Calculated properties

Co₂HfSi₂ [I4/mmm, #139], In(Hf) center, 1-in-5 replacement / optB88-vdW / electronic density of states near the Fermi level (within about 0.4 eV) 0.569 states/eV per atom
Bi₂In₂Sb₂Te₉ [C2/m, #12] / LDA / electronic density of states near the Fermi level (within about 0.4 eV) 0.227 states/eV per atom
Sr₂Pd₅Au₅ [Pmmm, #47], Ca(Sr) center (next to 6 Au and 12 Pd), 1-in-4 replacement / PBEsol / electronic density of states near the Fermi level (within about 0.4 eV) 0.485 states/eV per atom
Ni₃In₇ [Im3̄m, #229], V(In)× center (7-fold site), simulation box of 40 atoms / r2SCAN / electronic density of states near the Fermi level (within about 0.4 eV) 0.346 states/eV per atom
CaYRhGa [Amm2, #38], Pb(Ga) center, 14.3% Pb substitution / TASK / electronic density of states near the Fermi level (within about 0.4 eV) 0.609 states/eV per atom
BaMnNiP₂ [I4̄m2, #119] / PBEsol / electronic density of states near the Fermi level (within about 0.4 eV) 0.610 states/eV per atom / VRH shear modulus G 61.99 GPa / polycrystalline Young's modulus (Hill) 153.0 GPa / C11 199.9 GPa / C12 57.58 GPa / C13 59.14 GPa
PdGa4Al [I4/mcm], In substituting for Pd, 1 in 4 / TM (remark: doubtful) / electronic density of states near the Fermi level (within about 0.4 eV) 0.300 states/eV per atom
NbW₃S₃Se₅ [Cm, #8] / optB88-vdW / electronic density of states near the Fermi level (within about 0.4 eV) 0.312 states/eV per atom
ordered Sn₀.₄Ge₀.₂Si₀.₄ [P1̄, #2], Bi(Sn) center (next to 1 Ge, 2 Si and 1 Sn), 1-in-12 replacement / PBEsol / electronic density of states near the Fermi level (within about 0.4 eV) 0.181 states/eV per atom
TiTaWMo [F4̄3m, #216], Mo(W)× center, simulation box of 32 atoms / r2SCAN / electronic density of states near the Fermi level (within about 0.4 eV) 1.162 states/eV per atom
Ti3TaAl2C2 [P3m1], B substituting for C (next to 6 Ti), 12.5% B / rev-vdW-DF2 / electronic density of states near the Fermi level (within about 0.4 eV) 0.410 states/eV per atom
Zr₂Ta₂MoC₅ [Cm, #8], Sn(Ta) center (site 1 of 2), 1-in-6 replacement / r2SCAN+SOC / electronic density of states near the Fermi level (within about 0.4 eV) 0.309 states/eV per atom
MnIn₂SnO₆ [R3̄, #148], Cuᵢ× center, simulation box of 30 atoms / r2SCAN+rVV10 (remark: not the ground state) / electronic density of states near the Fermi level (within about 0.4 eV) 0.050 states/eV per atom / spin polarization near the Fermi level -8.38 % / net spin magnetization integrated over the cell 14.98 Bohr magnetons / highest spin moment of any atom 4.405 Bohr magnetons
LaZr₄Se₈ [R3̄m, #166], W(Zr) center (site 2 of 2), 1-in-16 replacement / optPBE-vdW / electronic density of states near the Fermi level (within about 0.4 eV) 0.417 states/eV per atom
YGaAl₂ [P4/mmm, #123] / LDA / electronic density of states near the Fermi level (within about 0.4 eV) 0.354 states/eV per atom
MgCu5 [P6/mmm], neutral Cu vacancy (8-fold site), 36-atom cell / LDA / electronic density of states near the Fermi level (within about 0.4 eV) 0.339 states/eV per atom